First-principles data

rev-vdW-DF2 predicts that an adlayer of SiCl on Ni(111) (0.85 nm² cell) has a work function of the adsorbate-covered surface at 9.4 per nm² of 4.79 eV, an average QTAIM (Bader) charge per adsorbate at 9.4 nm⁻² of 0.50 e, a work function of the adsorbate-covered surface at 10.6 per nm² of 4.85 eV and an average QTAIM (Bader) charge per adsorbate at 10.6 nm⁻² of 0.46 e.

r2SCAN+rVV10 predicts that AuMe3(PMe3) adsorbed on α-cristobalite SiO2(101) with 4.9 single silanols per nm² (intact molecule, surface coverage 0.61 nm^-2) (remark: this method missed its lab check) has a ΔE<sub>ads</sub> (negative means binding) of -0.99 eV.

RPBE//r2SCAN+rVV10 predicts that the removal of one surface atom as InCl(g) on Cl-covered InP(110) at a coverage of 8.2 Cl atoms/nm², starting from the clean surface (surface area of 1.47 nm² per cell) (remark: not checked against measurements; a rebuilt layer, which a real surface needn't reach; an upper bound) has a ΔE<sub>removal</sub> at the most favorable site found, with any ligands drawn from the surface of 0.51 eV.

r2SCAN+rVV10 gives a freestanding HfO<sub>2</sub> membrane with (-111) faces and 6 cation layers, derived from the monoclinic P21/c polymorph (bare, doped with 1 La for Hf and 1 interstitial H per 44 Å² cell, dopants in the second cation layer) (remark: not checked against measurements) a mean effective co-ordination number of lanthanum of 6.6, an average La bond length of 2.359 Å, an average q<sub>Bader</sub>(La) of 2.14 e, a minimum separation d<sub>min</sub> between lanthanum and hydrogen atoms of 3.78 Å and an average change in bond vectors far from the dopants of 0.02 Å.

r2SCAN+rVV10 gives the reaction P=O + HF → P(F)-OH of one molecule with one P=O bond in phosphosilicate glass with one P to eight Si (modelled as Si32P4O74) (at one 1.46 Å bond picked as typical, with the attacked P bonded to 4 O, and the double bond's O to 1 P) (remark: the glass is a bond-switching model) a ZPE correction to the energy of the unreacted molecule next to the bond (relative to the free gas and bare glass) of 0.07 eV, a zero-point correction to E<sub>TS</sub>, with the free gas and the empty glass as reference of 0.05 eV and a ΔE<sub>ZPE</sub> for the reaction (starting from the free gas and the empty glass) of 0.13 eV.

scalar-relativistic MP2 gives an isolated pair of neutral Cl and Ni atoms (lowest electronic state found, relative to the separate atoms) (remark: not checked against measurements) an interatomic potential at 0.5 Å of 911.2 eV, an interatomic potential at 0.6 Å of 510.3 eV, an interatomic potential at 0.7 Å of 276.7 eV, an interatomic potential at 0.8 Å of 155.2 eV, an interatomic potential at 0.9 Å of 91.08 eV and an interatomic potential at 1 Å of 55.31 eV.

PBEsol gives Ga<sub>3</sub>Nb<sub>2</sub>Hf<sub>3</sub> [P6<sub>3</sub>/mcm] (cell and coordinates from the r²SCAN meta-GGA) a Fermi velocity averaged over the Fermi surface of 3.88 ×10⁵ m/s.

rev-vdW-DF2 with HSE06 band edges gives a K-for-Ge substitution in ordered Ge<sub>0.25</sub>Si<sub>0.75</sub> [P-4m2] (chemically ordered alloy, elemental reservoirs (Δμ<sub>i</sub> = 0 for all species)) (remark: not converged with the cell's size; not checked against measurements) a ΔH<sub>f</sub> (E<sub>F</sub> = E<sub>VBM</sub> + E<sub>g</sub>/2) of 4.09 eV and a favoured charge state with the Fermi energy at the middle of the band gap of 1 e.

G0W0@r2SCAN + r2SCAN+rVV10 relaxation energies predicts that Al on Mo's site in 2H-MoS2 [P63/mmc] (remark: a charge may not be stable; a lower state may be missing; a doubtful quasiparticle; not converged with the cell's size; not checked against measurements) has an ε(2-/3-) − E<sub>v</sub> of 1.53 eV.

HSE06 predicts that diffusion of interstitial Fe in diamond cubic Si (path: the lowest for long-range travel, charge 0) (remark: the same calculation in r2SCAN missed its lab check) has a minimum eigenvalue of ΔP<sub>ij</sub> = P<sub>ij</sub>(saddle) − ⟨P<sub>ij</sub>(ground state)⟩, averaged over orientations, P being the elastic dipole tensor (positive for expansion) of 2.3 eV, an intermediate principal component of the activation elastic dipole, saddle point minus orientation-averaged ground state (positive if it expands the crystal) of 4.1 eV and a largest principal value of the saddle-point elastic dipole tensor relative to the orientationally averaged ground-state dipole tensor (positive for lattice expansion) of 4.3 eV.

ωB97X-D3(BJ) gives gaseous CoCl(NH2)⁻ (triplet, anion of: amidochlorocobalt) a q<sub>Hirshfeld</sub>(Co) of -0.12 e, a q<sub>Hirshfeld</sub>(Cl) of -0.48 e, a net charge on the amido ligand from Hirshfeld population analysis of -0.40 e, a spin population (Hirshfeld) of the cobalt atom of 1.93, a spin population (Hirshfeld) of the chlorine atom of 0.03 and a Hirshfeld-integrated spin density on the amide (NH2) ligand of 0.04.

RPBE + transition-state theory with a kT/h prefactor gives a regular Si-N bond near the interface of nitrided SiO2 on 4H-SiC(11-20) (0.8 Å into the 4H-SiC from interface 1, total charge 0, reaction: among the atoms of Si-N + H2O, a step that breaks Si-O and O-H and forms Si-O, Si-O and N-H) (remark: one path at one site in one model; a more direct path may be much lower; not checked against measurements) a lg(k<sub>f</sub>/s⁻¹), ZPE-corrected, at 125 °C of -10.8, a lg(k<sub>f</sub>/s⁻¹), ZPE-corrected, at 400 °C of -0.9, a log10(k<sub>reverse</sub> [s⁻¹]) at 125 °C, incl. ZPE of -3.0 and a log10(k<sub>reverse</sub> [s⁻¹]) at 400 °C, incl. ZPE of 3.8.

B2GP-PLYP-D3(BJ)//ωB97X-D3(BJ) gives the gas-phase dissociative ionization e⁻ + Fe(CO)4(NCMe) → Fe(CO)3(NCMe)⁺ + CO + 2 e⁻ (NCMe: acetonitrile) (remark: not checked against measurements; the double hybrid and the other functionals disagree; a ground state's spin is unsure) a thermodynamic energy threshold E<sub>thr</sub> at 0 K of 9.28 eV.

PBE0-D3(BJ)//ωB97X-D3(BJ) predicts that the protonolysis reaction SiH<sub>2</sub>Cl<sub>2</sub>(g) + CH<sub>3</sub>OH(g) → SiH<sub>2</sub>ClOCH<sub>3</sub>(g) + HCl(g) has a ΔH of reaction at 298 K of -9.7 kJ/mol.

a collision-limit estimate on CCSD(T)//PBE0-D3(BJ) gives the gas-phase reaction Ni(CO)3(py) → Ni(CO)2(py) + CO (py: pyridine) (remark: not checked against measurements) a common logarithm of an upper bound on the high-pressure-limit rate constant in s⁻¹ at 200 °C of 3.8, a common logarithm of an upper bound on the high-pressure-limit rate constant in s⁻¹ at 300 °C of 6.1 and a common logarithm of an upper bound on the high-pressure-limit rate constant in s⁻¹ at 400 °C of 7.7.

rev-vdW-DF2 predicts that CO<sub>2</sub>(ads) → CO(ads) + O(ads) on CoAl(110) with mixed Al/Co termination (remark: not checked against measurements) has a ΔE<sub>rxn</sub> (species adsorbed separately) of -1.40 eV.